According to GGA-PBEsol, polar orthorhombic ZrO<sub>2</sub> with Ti substituting for 12.5% of the cations (biaxially strained (+2%) (001) film, single Zr<sub>28</sub>Ti<sub>4</sub>O<sub>64</sub> SQS, coherent polarization reversal, O-crossing path through Pbcm (cation planes traversed)) (remark: the same calculation in r2SCAN+rVV10 missed its lab check; real films switch at far lower fields) has an ideal coercive field from the steepest point of the switching energy profile, forward of 12.8 MV/cm and an intrinsic coercive field from the maximum slope of the switching path, backward of 12.9 MV/cm.

At the GGA-PBEsol level, La-substituted polar orthorhombic ZrO<sub>2</sub> with La on 6.25% of cation sites and 1.56% of the O sites vacant to compensate it (0% biaxially strained (111) film, disorder represented by a single Zr<sub>30</sub>La<sub>2</sub>O<sub>63</sub> SQS, concerted polarization flip, polar and spacer layers exchanging roles) (remark: the same calculation in r2SCAN+rVV10 missed its lab check; real films switch at far lower fields) shows an ideal coercive field from the steepest point of the switching energy profile, forward of 7.8 MV/cm and an intrinsic coercive field from the maximum slope of the switching path, backward of 2.3 MV/cm.

According to GGA-PBEsol, wurtzite-type Al<sub>0.67</sub>Sc<sub>0.33</sub>N doped with zinc on 8.33% of the cation sites and oxygen on 8.33% of the anion sites (fully relaxed, one Al<sub>28</sub>Sc<sub>16</sub>Zn<sub>4</sub>N<sub>44</sub>O<sub>4</sub> SQS, uniform switching through the layered hexagonal (P6_3/mmc) structure) (remark: the same calculation in r2SCAN+rVV10 missed its lab check; real films switch at far lower fields) has an ideal coercive field from the steepest point of the switching energy profile, forward of 9.0 MV/cm and an intrinsic coercive field from the maximum slope of the switching path, backward of 8.0 MV/cm.

At the GGA-PBEsol level, Y-substituted polar orthorhombic HfO<sub>2</sub> with Y on 6.25% of cation sites and 1.56% of the O sites vacant to compensate it (biaxially strained (-3%) (001) film, single Hf<sub>30</sub>Y<sub>2</sub>O<sub>63</sub> SQS, coherent polarization reversal, O-crossing path through Pbcm (cation planes traversed)) (remark: the same calculation in r2SCAN+rVV10 missed its lab check; real films switch at far lower fields) shows an ideal coercive field from the steepest point of the switching energy profile, forward of 19.8 MV/cm and an intrinsic coercive field from the maximum slope of the switching path, backward of 18.9 MV/cm.

According to DFT-LDA, Ca-substituted polar orthorhombic Hf<sub>0.5</sub>Zr<sub>0.5</sub>O<sub>2</sub> with Ca on 6.25% of cation sites and 3.12% of the O sites vacant to compensate it (biaxially strained (+2%) (001) film, single Hf<sub>15</sub>Zr<sub>15</sub>Ca<sub>2</sub>O<sub>62</sub> SQS, coherent polarization reversal, O-crossing path through Pbcm (cation planes traversed)) (remark: the same calculation in r2SCAN+rVV10 missed its lab check; real films switch at far lower fields) has an ideal coercive field from the steepest point of the switching energy profile, forward of 17.3 MV/cm and an intrinsic coercive field from the maximum slope of the switching path, backward of 17.3 MV/cm.

According to GGA-PBEsol, wurtzite ZnO with hafnium substituted on 4.17% of cation sites and a compensating cation-vacancy concentration of 4.17% of cation sites (fully relaxed, one Zn<sub>44</sub>Hf<sub>2</sub>O<sub>48</sub> SQS, uniform switching through the layered hexagonal (P6_3/mmc) structure) (remark: the same calculation in r2SCAN+rVV10 missed its lab check; real films switch at far lower fields) has an ideal coercive field from the steepest point of the switching energy profile, forward of 12.9 MV/cm and an intrinsic coercive field from the maximum slope of the switching path, backward of 13.0 MV/cm.

According to r2SCAN+rVV10, polar orthorhombic (Pca21) ZrO2 with N on 3.12% of the anion sites and compensating vacancies on 1.56% of the O sites ((001) film at 0% biaxial strain, Zr32O61N2 cell, uniform polarization reversal with the polar and spacer layers swapping roles) (remark: this method missed its lab check; real films switch at far lower fields) has an ideal coercive field from the steepest point of the switching energy profile, forward of 8.8 MV/cm and an intrinsic coercive field from the maximum slope of the switching path, backward of 5.2 MV/cm.

At the GGA-PBEsol level, polar orthorhombic (Pca21) Hf0.5Zr0.5O2 with Ba on 3.12% of the cation sites and compensating vacancies on 1.56% of the O sites ((111) film at 0% biaxial strain, one quasi-random Zr16Hf15BaO63 cell, uniform polarization reversal with the polar and spacer layers swapping roles) (remark: the same calculation in r2SCAN+rVV10 missed its lab check; real films switch at far lower fields) shows an ideal coercive field from the steepest point of the switching energy profile, forward of 11.3 MV/cm and an intrinsic coercive field from the maximum slope of the switching path, backward of 10.1 MV/cm.

According to GGA-PBEsol, w-AlN with 25% of the cation sites occupied by Mg and 25% by Zr (dopants in every other c-plane only) (Al<sub>24</sub>Mg<sub>12</sub>Zr<sub>12</sub>N<sub>48</sub> cell relaxed to zero stress, spatially uniform P reversal passing through the layered hexagonal configuration) (remark: the same calculation in r2SCAN+rVV10 missed its lab check; real films switch at far lower fields) has an ideal coercive field from the steepest point of the switching energy profile, forward of 8.1 MV/cm and an intrinsic coercive field from the maximum slope of the switching path, backward of 8.2 MV/cm.

According to DFT-LDA, Mg-Si co-doped wurtzite AlN with 16.7% Mg and 16.7% Si on the cation sites (film orientation (0001), biaxial strain +3%, one Al<sub>32</sub>Mg<sub>8</sub>Si<sub>8</sub>N<sub>48</sub> SQS, switching path: uniform, via layered hexagonal) (remark: the same calculation in r2SCAN+rVV10 missed its lab check; real films switch at far lower fields) has an ideal coercive field from the steepest point of the switching energy profile, forward of 22.8 MV/cm and an intrinsic coercive field from the maximum slope of the switching path, backward of 22.8 MV/cm.

At the r²SCAN level, HfO<sub>2</sub>:(Sc,P) in the polar Pca2₁ phase, on 6.25% and 6.25% of cation sites respectively (fully relaxed, one Hf<sub>28</sub>Sc<sub>2</sub>P<sub>2</sub>O<sub>64</sub> SQS, uniform shift-across (SA) switching path through Pbcm, O passing through the cation planes) (remark: the same calculation in r2SCAN+rVV10 missed its lab check; real films switch at far lower fields) shows an ideal coercive field from the steepest point of the switching energy profile, forward of 39.4 MV/cm and an intrinsic coercive field from the maximum slope of the switching path, backward of 44.0 MV/cm.

According to DFT-LDA, layered Y-doped Pca2₁ HfO<sub>2</sub>, Y on 12.5% of cation sites filling adjacent cation planes ⊥ b in turn, with compensating vacancies on 3.12% of O sites (Hf<sub>28</sub>Y<sub>4</sub>O<sub>62</sub> simulation cell under stress-free conditions, homogeneous 180° switching with the roles of the ferroelectric and spacer layers reversed) (remark: the same calculation in r2SCAN+rVV10 missed its lab check; real films switch at far lower fields) has an ideal coercive field from the steepest point of the switching energy profile, forward of 11.0 MV/cm and an intrinsic coercive field from the maximum slope of the switching path, backward of 5.8 MV/cm.